DFT results

| formula | space group | system | method | remark | result |
|---|---|---|---|---|---|
| Zr5ZnSb3 | P63/mcm | Li substituting for Zn, 1 in 4 | GGA-PBEsol | - | density of electronic states g(E) within roughly 0.4 eV on either side of the Fermi level 0.554 states/eV per atom |
| Cr3Fe | R-3m | - | OFR2 | - | density of electronic states g(E) within roughly 0.2 eV on either side of the Fermi level 0.976 states/eV per atom; mean carrier speed at the Fermi energy 3.506 10⁵ m/s; near-E<sub>F</sub> spin polarization 34.14 %; maximum local spin moment 1.782 μB |
| Cd<sub>2</sub>MgSSe<sub>2</sub> | Imm2 | Bi on the Se site, 1 out of 10 | r²SCAN | - | net spin magnetization integrated over the cell 1 μB; maximum local spin moment 0.291 μB |
| Li<sub>2</sub>TeI<sub>6</sub> | R-3 | two-dimensional (2D) nanosheet, layer number N = 1 | PBEsol+D3(BJ) | - | EA 4.2 eV |
| Al<sub>4</sub>Cu<sub>5</sub>Ni | Cm | neutral Al antisite on the Cu site (next to 6 Al, 4 Cu and 2 Ni), 30-atom supercell, referenced to the pure elements | PET-OMAD-S (machine-learned potential) | - | defect formation enthalpy ΔH<sub>f</sub> 0.2 eV |
| (100)-oriented Ga<sub>2</sub>PdPtLa surface | P4/nmm | d<sub>slab</sub> = 4.3 Å | HSE12s | - | vacuum work function 3.1 eV |
| Zn<sub>3</sub>MgSi<sub>2</sub>O<sub>8</sub> | Imm2 | neutral Zn vacancy (4-fold site), 28-atom simulation cell | vdW-DF-cx | - | net spin magnetization integrated over the cell 1.994 μB; maximum local spin moment 0.336 μB |
| (100)-oriented Pb<sub>2</sub>Pt surface | I4/mcm | d<sub>slab</sub> = 10.5 Å | AM05 | - | vacuum work function 3.6 eV |
| (11-20)-oriented 3R-CuScO<sub>2</sub> surface | - | d<sub>slab</sub> = 8.0 Å | rigid-ion Morse (force field) | - | surface energy γ 1.2 J/m2 |
| TlRbO | C2/m | - | WC | doubtful: it includes the strain energy of another functional's geometry | ΔE<sub>f</sub> -1.0 eV atom⁻¹ |
| TaTiSb | I4/mmm | - | BEEF-vdW | - | density of electronic states g(E) within roughly 0.2 eV on either side of the Fermi level 0.638 states/eV per atom |
| Ir<sub>3</sub>TaSi<sub>2</sub> | P4/mmm | - | HISS | - | calculated VBM–CBM gap 0.0 eV |
| MgPd3P | - | (010) film, about 8 Å thick (on the ordered crystal's own axes), with Hg for the outermost Mg | HISS+SOC | - | density of electronic states g(E) within roughly 0.2 eV on either side of the Fermi level 0.376 states/eV per atom |
| W<sub>2</sub>Nb<sub>2</sub>S<sub>7</sub>Te | P1 | - | HSE06+D3(BJ) | - | density of electronic states g(E) within roughly 0.4 eV on either side of the Fermi level 0.350 states/eV per atom |
| Hf3RhS6 | R-3 | (11-20) surface, 12.1 Å film | r²SCAN+SOC | doubtful: it includes the strain energy of another functional's geometry | surface energy γ 0.7 J/m2 |
| PdNiF6 | R-3 | - | GGA-PBEsol | - | cell volume per atom 12 Å³ per atom |